{"formula": "AlTi(BO3)2", "sg": "P2/c, monoclinic", "xc": "r²SCAN+U", "formation energy [eV/atom]": -2.99}
{"formula": "beta-PbF2", "xc": "HSE06 with spin-orbit coupling where it matters", "mean electron effective mass [m_e]": 0.80}
{"formula": "ZnN2O2F4", "sg": "Pmmn, orthorhombic", "xc": "r²SCAN+rVV10", "net magnetic moment [μB/atom]": 0.00}
{"formula": "Zr4CN3", "sg": "Pm-3m, cubic", "case": "spin-orbit: if heavy", "xc": "r2SCAN", "phonon-limited resistivity at 300 K along the best direction in r2SCAN, with any correction for spin-orbit coupling [μΩ cm]": 15.78, "ratio of the highest to the lowest resistivity by direction in r2SCAN, with any correction for spin-orbit coupling": 1.00, "phonon-limited resistivity at 77 K by Ziman's formula in r2SCAN, with any correction for spin-orbit coupling [μΩ cm]": 1.34, "rise of the phonon-limited resistivity with temperature at 300 K in r2SCAN, with any correction for spin-orbit coupling [% per K]": 0.442, "Drude lifetime of the electrons at 300 K in r2SCAN, with any correction for spin-orbit coupling [fs]": 6.2, "plasma energy in r2SCAN, with any correction for spin-orbit coupling [eV]": 7.05}
{"formula": "Hf2Ti3NbN6", "sg": "C2/m", "xc": "PBEsol with the coupling to phonons", "Sommerfeld coefficient γ [mJ/(mol K²)]": 22.48}
{"formula": "BaLa2Si2S2", "sg": "R-3m", "xc": "r2SCAN", "density [g/cm³]": 4.92, "energy above competing phases [meV/atom]": -5, "cohesive energy [eV/atom]": 5.29, "states at Fermi level [per eV per atom]": 0.26}
{"formula": "CoOs2As6", "sg": "P-1, triclinic", "case": "(001) face, no spin", "xc": "r2SCAN", "work function [eV]": 5.03}
{"formula": "ThCoBi", "sg": "F-43m, cubic", "case": "temperature: 900, bands: hse06, carriers: holes, doping: 19", "xc": "perturbation theory (r²SCAN)", "electronic permittivity, as AMSET was given it": 22.8}
{"formula": "Zr3Se2S", "sg": "P-62m, hexagonal", "xc": "r²SCAN+rVV10", "volume [Å³/atom]": 19.2}
{"formula": "Li2MgHfNb2W3O18", "sg": "P1, triclinic", "xc": "r2SCAN", "largest longitudinal piezoelectric stress coefficient [C/m²]": 4.59, "largest longitudinal piezoelectric strain coefficient [pC/N]": 32.2, "largest longitudinal piezoelectric voltage coefficient [mV m/N]": 79.1, "largest piezoelectric shear coefficient [pC/N]": 63.3, "hydrostatic piezoelectric coefficient [pC/N]": 8.4, "largest coupling of a longitudinal thickness vibration [%]": 28.7}
{"formula": "ZnGa2ON2", "sg": "P3m1, trigonal", "case": "(11-21) face", "xc": "r2SCAN", "remark": "may be polar", "surface energy [J/m2]": 2.00}
{"formula": "WTe7O24", "sg": "R-3, rhombohedral", "case": "temperature: 300", "xc": "HSE06", "lattice thermal conductivity in its best direction at 300 K by the Boltzmann equation in HSE06 [W/(m K)]": 49.82, "mean lattice thermal conductivity with one isotope of each element at 300 K by the Boltzmann equation in HSE06 [W/(m K)]": 39.60, "share of the heat-carrying phonons' scattering that is by four-phonon collisions at 300 K by the Boltzmann equation in HSE06 [%]": 2.0, "free path beyond which half of the heat is carried at 300 K by the Boltzmann equation in HSE06 [nm]": 80.9, "lattice thermal conductivity along a at 300 K by the Boltzmann equation in HSE06 [W/(m K)]": 33.14, "lattice thermal conductivity along b at 300 K by the Boltzmann equation in HSE06 [W/(m K)]": 33.14}